Computed values

Calculations on MgPd4Au3 (I4/mmm) with DFT (r2SCAN) yield a states at the Fermi level per eV per atom of its element (Pd 4d) of 0.41 and a states at the Fermi level per eV per atom of its element (Au 5d) of 0.092.
Calculations on Fe3GeC (C2/c) with DFT (r2SCAN) yield a states at the Fermi level per eV per atom of its element (Fe 3d) of 0.30, a states at the Fermi level per eV per atom of its element (Ge 4s) of 0.013, a states at the Fermi level per eV per atom of its element (Ge 4p) of 0.047 and a states at the Fermi level per eV per atom of its element (C 2p) of 0.056.
With DFT (r2SCAN), we obtain for LaCoNiP2 (I-4m2) a states at the Fermi level per eV per atom of its element (La 5d) of 0.43, a states at the Fermi level per eV per atom of its element (La 4f) of 0.11, a states at the Fermi level per eV per atom of its element (Co 3d) of 0.47, a states at the Fermi level per eV per atom of its element (Ni 3d) of 0.33 and a states at the Fermi level per eV per atom of its element (P 3p) of 0.28.
Calculations on La2MnIr3Sb4 (P-4m2) with DFT (r2SCAN) yield a states at the Fermi level per eV per atom of its element (La 5d) of 0.46, a states at the Fermi level per eV per atom of its element (La 4f) of 0.098, a states at the Fermi level per eV per atom of its element (Mn 3d) of 0.48, a states at the Fermi level per eV per atom of its element (Ir 5d) of 0.40, a states at the Fermi level per eV per atom of its element (Sb 5s) of 0.035 and a states at the Fermi level per eV per atom of its element (Sb 5p) of 0.22.
Calculations on Na2TlCeSe4 (P2/m) with r2SCAN+rVV10 yield a states at the Fermi level per eV per atom of its element (Tl 6s) of 0.32, a states at the Fermi level per eV per atom of its element (Tl 6p) of 0.011, a states at the Fermi level per eV per atom of its element (Ce 5d) of 0.10, a states at the Fermi level per eV per atom of its element (Ce 4f) of 4.79 and a states at the Fermi level per eV per atom of its element (Se 4p) of 0.11.
Calculations on Ni5RuPt6 (Immm) with DFT (r2SCAN) yield a states at the Fermi level per eV per atom of its element (Ni 3d) of 1.14, a states at the Fermi level per eV per atom of its element (Ru 4d) of 1.10 and a states at the Fermi level per eV per atom of its element (Pt 5d) of 0.59.
With DFT (r2SCAN), we obtain for Sc3Zn (P6_3/mmc) a states at the Fermi level per eV per atom of its element (Sc 3d) of 0.87 and a states at the Fermi level per eV per atom of its element (Zn 3d) of 0.017.
With DFT (r2SCAN), we obtain for LaZrNbN3 (P2_1/m) a states at the Fermi level per eV per atom of its element (La 5d) of 0.19, a states at the Fermi level per eV per atom of its element (La 4f) of 0.082, a states at the Fermi level per eV per atom of its element (Zr 4d) of 0.33, a states at the Fermi level per eV per atom of its element (Nb 4d) of 0.87 and a states at the Fermi level per eV per atom of its element (N 2p) of 0.12.